Computed values

vdW-DF-C09 gives the (100) surface of Mg6AuZn in I4/mmm (4.6 Å film) an E_vac − EF of 3.31 eV.
DFT-r2SCAN gives neutral antisite Sc on the Al sublattice in Al2 La1 Sc1 in Fm-3m (32 atoms/cell) an average outward displacement of the defect's nearest neighbors of 0.068 Å and a maximum host-atom displacement of 0.132 Å.
DFT-HSE06 predicts that Y replacing Ba in Ba2 O9 Sr1 Ti3 in Cm (1 out of 4) has a theoretical largest energy gap near the Fermi level of 3.563 eV and a theoretical energy separation between the highest filled and lowest empty states of 0.000 eV.
DFT-HSE06 gives N replacing O (site 3 of 3) in As1 Li1 O4 Rb2 in Cmc2_1 (1 out of 24) an energy of substitution of 5.04 eV.
SevenNet-l3i5 (machine-learned potential) gives WIr3Co2 in C2/m a heat of formation of -0.06 eV per atom.
SOGGA gives Ge1 Pb1 Si3 in Imm2 a mean atomic volume of 23.5 Å³/atom.
DFT-PBEsol predicts that Mn substituting for Co in Co2AuS4 in I41/amd (1 in 8) has a density of states within about 0.4 eV of the Fermi energy of 0.452 states/eV per atom, a spin polarisation near the Fermi level of -3.61 %, a total spin moment per cell of 2.418 μB and a largest local spin magnetic moment μ_spin of 2.456 μB.
DFT-HSE06 predicts that neutral antisite Sn on the Ge sublattice (site 3 of 3) in ordered Sn0.0625Ge0.1875Si0.75 in Cm (48 atoms per supercell, pure elements as reference) (remark: doubtful: it includes the strain energy of another functional's geometry) has an energy of formation of 0.51 eV.
DFT-HSE06 gives Sb4 V5 in I4/m a density of states within about 0.4 eV of the Fermi energy of 0.466 states/eV per atom.
HISS predicts that Pt5SnSb in P4/mmm has a density of states within about 0.4 eV of the Fermi energy of 0.281 states/eV per atom.
DFT-PBEsol gives a (001) slab of Co1 Hf2 N2 in I4/mmm (5.8 Å thick) (remark: doubtful) a density of states within about 0.2 eV of the Fermi energy of 0.366 states/eV per atom and a spin polarisation near the Fermi level of 29.47 %.
DFT-HSE06 gives Ag2CdGeSeTe3 in Cm a cell parameter a of 8.772 Å, a b of 8.897 Å, a unit cell dimension c of 7.656 Å, a mass per unit volume of 5.798 g/cm3, a mean nearest-neighbour distance of 2.583 Å and a β angle of the conventional unit cell of 124.2 deg.
DFT-r2SCAN predicts that Au substituting for Ni in Ni3In in P63/mmc (1 in 18) (remark: doubtful) has a spin polarisation near the Fermi level of -37.20 % and a total spin moment per cell of 3.764 μB.
PET-OMat-S (machine-learned potential) predicts that a neutral vacancy on the Ti sublattice (8-fold site) in Ge3 N1 Ti5 in P6_3/mcm (36 atoms per supercell, pure elements as reference) has an energy of formation of 1.95 eV.
HSE12s gives the (10-10) surface of Ti3Nb3Ge2Si in P-62m (17.7 Å film) an E_vac − EF of 4.10 eV.
HSE06+D3(BJ) gives a sheet of Nb1 Pt1 S8 Sn2 in P2/m (number of layers: 2) (remark: doubtful) an E_vac − EF of 5.58 eV.